formula	system	method	remark	result
AlCl3 on Ge(111) terminated by one H atom per surface Ge atom	coverage 0.80 per nm², intact	rev-vdW-DF2//r2SCAN+rVV10	not checked against measurements; counts from the monomer, though the vapour can be largely dimers	binding energy to the surface (negative if bound) -0.70 eV
HCHO on Rh(211)	-	RPBE//rev-vdW-DF2	the same calculation in rev-vdW-DF2 missed its lab check	ΔE_ads (negative for stable adsorption) -0.83 eV; energy of formation from CH4(g), H2O(g) and H2(g) 1.54 eV